Calculated properties

DFT (r2SCAN) gives MgNb3Ru4 (I4/mmm) a mean Bader effective charge Q_B of Mg of 1.59 e, a mean Bader effective charge Q_B of Nb of 1.17 e and a mean Bader effective charge Q_B of Ru of -1.28 e.
DFT (r2SCAN) gives CSeY2 (R3m, no. 160) a mean Bader effective charge Q_B of Y of 1.84 e, a mean Bader effective charge Q_B of C of -2.28 e and a mean Bader effective charge Q_B of Se of -1.40 e.
DFT (r2SCAN) predicts that Ca2CuGe3 (P6/mmm) has a mean Bader effective charge Q_B of Ca of 1.41 e, a mean Bader effective charge Q_B of Cu of -0.44 e and a mean Bader effective charge Q_B of Ge of -0.80 e.
DFT (r2SCAN) gives Lu7Ni2Te2 (Imm2, no. 44) a mean Bader effective charge Q_B of Lu of 1.18 e, a mean Bader effective charge Q_B of Ni of -2.52 e and a mean Bader effective charge Q_B of Te of -1.60 e.
DFT (r2SCAN) predicts that Co2NbZn (P4/mmm, no. 123) has a mean Bader effective charge Q_B of Nb of 1.00 e, a mean Bader effective charge Q_B of Co of -0.52 e and a mean Bader effective charge Q_B of Zn of 0.05 e.
DFT (r2SCAN) predicts that Ba5Au3 (P63/mcm) has a mean Bader effective charge Q_B of Ba of 0.99 e and a mean Bader effective charge Q_B of Au of -1.65 e.
r²SCAN+rVV10 predicts that C14H16N4O3 (P-1, no. 2) has a mean Bader effective charge Q_B of C of 0.53 e, a mean Bader effective charge Q_B of H of 0.09 e, a mean Bader effective charge Q_B of O of -1.23 e and a mean Bader effective charge Q_B of N of -1.28 e.
r²SCAN+rVV10 gives Fr2Sb3 (Fmmm, no. 69) a mean Bader effective charge Q_B of Fr of 0.73 e and a mean Bader effective charge Q_B of Sb of -0.48 e.
r²SCAN+rVV10 gives AuSb5 (C2/m, no. 12) a mean Bader effective charge Q_B of Au of -0.54 e and a mean Bader effective charge Q_B of Sb of 0.11 e.
DFT (r2SCAN) gives RuRhZnSi (F-43m) a mean Bader effective charge Q_B of Ru of -0.57 e, a mean Bader effective charge Q_B of Rh of -0.68 e, a mean Bader effective charge Q_B of Zn of 0.55 e and a mean Bader effective charge Q_B of Si of 0.70 e.
r²SCAN+rVV10 gives BaPtS2 (Cmcm, no. 63) a mean Bader effective charge Q_B of Ba of 1.51 e, a mean Bader effective charge Q_B of Pt of 0.16 e and a mean Bader effective charge Q_B of S of -0.84 e.
DFT (r2SCAN) gives Si2Ti (Pnma, no. 62) a mean Bader effective charge Q_B of Ti of 1.27 e and a mean Bader effective charge Q_B of Si of -0.63 e.
r²SCAN+rVV10 gives Bi3Mg6Pd (P21/m, no. 11) a mean Bader effective charge Q_B of Mg of 1.44 e, a mean Bader effective charge Q_B of Pd of -4.03 e and a mean Bader effective charge Q_B of Bi of -1.53 e.
DFT (r2SCAN) predicts that BiF6La (Amm2, no. 38) has a mean Bader effective charge Q_B of La of 2.40 e, a mean Bader effective charge Q_B of Bi of 2.30 e and a mean Bader effective charge Q_B of F of -0.78 e.
DFT (r2SCAN) gives AgNbO3 (R3c) a mean Bader effective charge Q_B of Ag of 0.72 e, a mean Bader effective charge Q_B of Nb of 2.87 e and a mean Bader effective charge Q_B of O of -1.20 e.
r²SCAN+U+rVV10 predicts that Br5CdMnRb (C2/c, no. 15) has a mean Bader effective charge Q_B of Rb of 0.86 e, a mean Bader effective charge Q_B of Cd of 1.10 e, a mean Bader effective charge Q_B of Mn of 1.31 e and a mean Bader effective charge Q_B of Br of -0.66 e.
DFT (r2SCAN) gives Cd2IKO6 (R3, no. 146) a mean Bader effective charge Q_B of K of 0.85 e, a mean Bader effective charge Q_B of Cd of 1.36 e, a mean Bader effective charge Q_B of I of 3.59 e and a mean Bader effective charge Q_B of O of -1.19 e.
DFT (r2SCAN) predicts that ilmenite NaSbO3 (R-3) has a mean Bader effective charge Q_B of Na of 0.89 e, a mean Bader effective charge Q_B of Sb of 3.02 e and a mean Bader effective charge Q_B of O of -1.30 e.
r²SCAN+rVV10 gives C16H17ClN2O4 (P-1, no. 2) a mean Bader effective charge Q_B of C of 0.34 e, a mean Bader effective charge Q_B of H of 0.06 e, a mean Bader effective charge Q_B of O of -1.19 e, a mean Bader effective charge Q_B of N of -0.76 e and a mean Bader effective charge Q_B of Cl of -0.25 e.
r²SCAN+rVV10 predicts that MnZr6I12 (R-3) has a mean Bader effective charge Q_B of Mn of -2.15 e, a mean Bader effective charge Q_B of Zr of 1.56 e and a mean Bader effective charge Q_B of I of -0.60 e.
DFT (r2SCAN) gives Sr2Mg6Au3 (P-62m) a mean Bader effective charge Q_B of Sr of 1.39 e, a mean Bader effective charge Q_B of Mg of 0.94 e and a mean Bader effective charge Q_B of Au of -2.81 e.
DFT (r2SCAN) predicts that In2Ni2RhSc5 (P4/mbm, no. 127) has a mean Bader effective charge Q_B of Sc of 1.44 e, a mean Bader effective charge Q_B of Ni of -1.63 e, a mean Bader effective charge Q_B of Rh of -2.23 e and a mean Bader effective charge Q_B of In of -0.86 e.
DFT (r2SCAN) gives La3Zn2Ge2 (Immm) a mean Bader effective charge Q_B of La of 1.33 e, a mean Bader effective charge Q_B of Zn of -0.50 e and a mean Bader effective charge Q_B of Ge of -1.50 e.
r²SCAN+rVV10 predicts that CaCl6LaRb (P-31c, no. 163) has a mean Bader effective charge Q_B of Rb of 0.89 e, a mean Bader effective charge Q_B of Ca of 1.60 e, a mean Bader effective charge Q_B of La of 2.13 e and a mean Bader effective charge Q_B of Cl of -0.77 e.